DFT results

LDA predicts that Au3Cd4 (I4/mmm) has an electronic density of states near the Fermi level (within about 0.2 eV) of 0.323 states/eV per atom.
r²SCAN+D3(BJ) gives GeCl3F3Si (C2/m) a mean atomic volume of 23 Å^3/atom.
HSE06 gives SrAu4Sn (F-43m) (remark: doubtful: it includes the strain energy of another functional's geometry) a heat of formation of -0.4 eV/atom.
r²SCAN predicts that Ti2S3 (R-3c) has an electronic density of states near the Fermi level (within about 0.2 eV) of 0.623 states/eV per atom.
TPSSh gives Mo2O2ICl7 (P1) (+0.75% biaxial strain in the (100) plane) a calculated band gap of 1.2 eV.
HISS gives Mn5Si2Al (I4/mmm) a magnetic moment of 2.0 μB per atom.
r²SCAN gives Cu5Fe (Cmmm) a bulk modulus K of 159 GPa.
SCAN gives C8H6I4 (P-1) (at 6 GPa) a m_e* of 1.51 m₀.
r²SCAN gives La2NiVO6 (R-3) (at 4.5 GPa) a magnetic moment of 0.1 μB per atom.
SCAN+rVV10 predicts that ScAgCu2F8 (I-4) (+1.2% biaxial strain in the (001) plane) has a largest atomic spin magnetic moment of 0.801 μB.
mBEEF predicts that IrNTe (P21/c) has a calculated band gap of 0.9 eV.
HSE06 gives CdAl2O4 (P-42m) (on the lattice of CdGa2O4) a calculated band gap of 3.6 eV.
PBEsol predicts that SrTiH4 (R-3m) has a mean atomic volume of 10 Å^3/atom.
PBEsol predicts that Y4GeAsSe2 (P2/m) has a mean atomic volume of 24 Å^3/atom.
MACE-MPA-0 (machine-learned potential) gives α-Ga2O3 (-1.2% biaxial strain in the (10-10) plane) a strain energy of 2.944 meV atom⁻¹ and an average in-plane normal stress (+ tensile, − compressive) of -3.995 GPa.
GW (G0W0@r²SCAN) gives In2GaBNP3 (P1) (+1% biaxial strain in the (010) plane) a calculated band gap of 0.7 eV.